HSE06 gives ordered Ge₀.₅Si₀.₅O₂ in F-43m a calculated band gap of 6.20 eV.

LDA predicts that Mn₂FeCo in P4/mmm (uniaxial strain ε = +2% along [001]) has a calculated band gap of 0.00 eV.